Calculated properties

r2SCAN+rVV10//rev-vdW-DF2 run on CCHCH2CCCHC adsorbed on Ir(111) (remark: the same calculation in rev-vdW-DF2 missed its lab check) finished: formation energy ΔE_f with respect to gaseous CH4 and H2 = 7.52 eV
r2SCAN+rVV10//rev-vdW-DF2 run on CH2 on the (10-15) surface of ruthenium (remark: the same calculation in rev-vdW-DF2 missed its lab check) finished: formation energy ΔE_f with respect to gaseous CH4 and H2 = 0.31 eV
optB88-vdW//rev-vdW-DF2 run on Mo(CH3NCH2)(N(CH3)2)3 adsorbed on Si-terminated Mo3Si(110) (remark: the same calculation in rev-vdW-DF2 missed its lab check) finished: ΔE_form (ref. Mo(s), CH4(g), NH3(g), H2(g)) = 5.90 eV
r2SCAN+rVV10//rev-vdW-DF2 run on IrI2/IrSi(011), Si-terminated, axes b < a < c (remark: the same calculation in rev-vdW-DF2 missed its lab check) finished: formation energy (reference species: Ir(s), HI(g), H2(g)) = -2.54 eV
HSE06 hybrid DFT run on molecular O2 interstitial defect in a-Ga2O3, at a void-edge site hosting molecular O2 (S = 1) at q = 0, neither O coordinated to a metal, E_F = E_C, O2 gas reference (remark: a learned potential made the glass; not checked against measurements, and a related check on crystals missed; without dispersion; one site in one model) finished: defect formation energy E^f[X^q] for q = 0 = 1.11 eV, defect formation energy E^f[X^q] for q = -1 = 0.76 eV, defect formation energy E^f[X^q] for q = -2 = -1.09 eV
r2SCAN+rVV10//rev-vdW-DF2 run on WCp adsorbed on W(110) (remark: the same calculation in rev-vdW-DF2 missed its lab check) finished: formation energy (reference species: W(s), CH4(g), H2(g)) = 5.37 eV
optB88-vdW//rev-vdW-DF2 run on W(CH3C(CH2)(CH3)N)((CH3)3CN)(N(CH3)2)2 adsorbed on Si-terminated tetragonal WSi2(112) (remark: the same calculation in rev-vdW-DF2 missed its lab check) finished: ΔE_form (ref. W(s), CH4(g), NH3(g), H2(g)) = 6.43 eV
r2SCAN meta-GGA run on interstitial O in amorphous In-Zn oxide (In:Zn = 1:1), at a site where it rests at charge 0 as a peroxide ion, with O bonded to Zn at 2.04 Å, In at 2.19 Å, In at 2.21 Å, and O bonded to Zn at 2.16 Å, In at 2.23 Å, Fermi level at the conduction band minimum, against ½O2 (remark: a learned potential made the glass; not checked against measurements, and a related check on crystals missed; one site in one model) finished: defect formation energy E^f[X^q] for q = 0 = 0.70 eV
r2SCAN meta-GGA run on F on O's site in amorphous InGaZnO4, at an O site originally bonded to Ga at 2.02 Å, In at 2.11 Å, In at 2.16 Å, In at 2.29 Å, Fermi level at the conduction band minimum, against ½F2 and ½O2 (remark: a learned potential made the glass; not checked against measurements; one site in one model; in a larger cell the conduction band may take its electrons) finished: defect formation energy E^f[X^q] for q = -1 = 1.94 eV
DD-PBE0 run on Cl_i defect in amorphous In-Ga-Zn oxide, cation ratio In:Ga:Zn = 4:1:1, at a site where it rests at charge -1 as a chloride ion, with Cl bonded to Zn at 2.53 Å, In at 2.68 Å, In at 2.71 Å, In at 2.93 Å, Fermi level at the conduction band minimum, against ½Cl2 (remark: a learned potential made the glass; not checked against measurements; one site in one model) finished: defect formation energy E^f[X^q] for q = -1 = -1.20 eV
HISS run on a Si vacancy near the interface of pseudomorphic Si0.75Ge0.25 on Si(001), 7.5 Å into the Si from interface 1, at a site bonded to 4 Si, Fermi level at the VBM of Si0.75Ge0.25, against Si (remark: one site in one model; not checked against measurements) finished: E^f (q = +2) = 4.74 eV, E^f (q = +1) = 4.65 eV, E^f (q = 0) = 4.84 eV, E^f (q = -1) = 5.45 eV, E^f (q = -2) = 6.39 eV
DD-PBE0 run on interstitial O in amorphous In-Ga-Zn oxide (In:Ga:Zn = 1:3:2), at a site where it rests at charge 0 as a peroxide ion, with O bonded to Ga at 1.89 Å, In at 2.13 Å, and O bonded to Ga at 1.93 Å, In at 2.55 Å, Fermi level at the conduction band minimum, against ½O2 (remark: a learned potential made the glass; not checked against measurements, and a related check on crystals missed; a single hole may be bound too weakly; one site in one model) finished: defect formation energy E^f[X^q] for q = -1 = -0.07 eV
r2SCAN+rVV10//rev-vdW-DF2 run on MoO(CH3)Cl adsorbed on Mo(110) (remark: the same calculation in rev-vdW-DF2 missed its lab check; some starts fell apart, so it may be short-lived) finished: E_form (ref. Mo(s), CH4(g), HCl(g), H2O(g), H2(g)) = -2.36 eV
HSE06 hybrid DFT run on N_O in amorphous In-Ga-Zn-O (In:Ga:Zn = 10:1:1), O site with d(O–Ga) = 1.87 Å and d(O–In) = 2.19, 2.31 Å in the defect-free cell, ε_F at CBM, μ = ½E(N2) and ½E(O2) (remark: a learned potential made the glass; not checked against measurements, and a related check on crystals missed; a single hole may be bound too weakly; one site in one model) finished: defect formation energy E^f[X^q] for q = 0 = 4.46 eV
RPBE//rev-vdW-DF2 run on Ir(CH2CHCH)(CO)3 adsorbed on Al/Ir-terminated IrAl(110) (remark: the same calculation in rev-vdW-DF2 missed its lab check) finished: ΔE_form (ref. Ir(s), CH4(g), H2O(g), H2(g)) = 8.85 eV
r2SCAN+rVV10//rev-vdW-DF2 run on cyclo[C(CHCH3)CCCHCH]/NiSi2(111) adsorption system (Si-terminated surface) (remark: the same calculation in rev-vdW-DF2 missed its lab check) finished: formation energy ΔE_f with respect to gaseous CH4 and H2 = 8.47 eV
r2SCAN+rVV10//rev-vdW-DF2 run on AlH(Me-amd) adsorbed on Co(0001), Me-amd: N,N'-dimethylacetamidinate (remark: the same calculation in rev-vdW-DF2 missed its lab check) finished: ΔE_form (ref. Al(s), CH4(g), NH3(g), H2(g)) = 2.06 eV
r2SCAN+rVV10//rev-vdW-DF2 run on surface-bound SiBrCl on (10-11)-oriented hexagonal MoSi2 with silicon termination (remark: the same calculation in rev-vdW-DF2 missed its lab check; some starts fell apart, so it may be short-lived) finished: formation energy ΔE_f with respect to gaseous HCl, SiH4, HBr and H2 = -2.70 eV
r2SCAN meta-GGA run on N_O in amorphous In-Ga-Zn-O (In:Ga:Zn = 5:1:6), replacing O that had bonds to Zn (2.02 and 2.24 Å) and In (2.14 and 2.36 Å), n-type limit (E_F at CBM), ½N2 and ½O2 reservoirs (remark: a learned potential made the glass; not checked against measurements, and a related check on crystals missed; one site in one model) finished: defect formation energy E^f[X^q] for q = +1 = 4.47 eV, defect formation energy E^f[X^q] for q = -1 = 4.37 eV
HSE06 hybrid DFT run on hydrogen interstitial near the heterointerface of an amorphous HfO2 film on amorphous In2O3, z = 5.4 Å into a-HfO2 (z = 0 at interface 2), nearest bonded atoms 1 O at q = +1 and 2 Hf at q = -1, ε_F = ε_VBM of a-In2O3, μ set by molecular H2 (remark: one site in one model; not checked against measurements) finished: E^f (q = +1) = -3.11 eV, E^f (q = 0) = 2.47 eV, E^f (q = -1) = 3.78 eV
r2SCAN+rVV10//rev-vdW-DF2 run on Al/Co-terminated CoAl(110) with adsorbed CH3C(N)N (remark: the same calculation in rev-vdW-DF2 missed its lab check; the slab's lower magnetic state isn't used) finished: ΔE_f (vs. CH4(g), NH3(g), H2(g)) = 2.02 eV
RPBE//rev-vdW-DF2 run on atomic Ni adsorbed on Al/Ni-terminated NiAl(110) (remark: the same calculation in rev-vdW-DF2 missed its lab check) finished: formation energy with respect to Ni(s) = 0.87 eV
r2SCAN+rVV10//rev-vdW-DF2 run on Al(CH3)Cp adsorbed on Al/Rh-terminated RhAl(110) (remark: the same calculation in rev-vdW-DF2 missed its lab check) finished: formation energy (reference species: Al(s), CH4(g), H2(g)) = 4.37 eV
DD-PBE0 run on interstitial O in amorphous Ga-Zn-O with an Ga/Zn atomic ratio of 1/5, site that forms a peroxide in charge state 0, with O–Zn bond lengths of 1.90 and 1.97 Å for one O and 2.07 and 2.08 Å for the other, E_F at the CBM, referenced to ½O2 (remark: a learned potential made the glass; not checked against measurements, and a related check on crystals missed; one site in one model) finished: defect formation energy E^f[X^q] for q = 0 = 0.82 eV, defect formation energy E^f[X^q] for q = -2 = -2.34 eV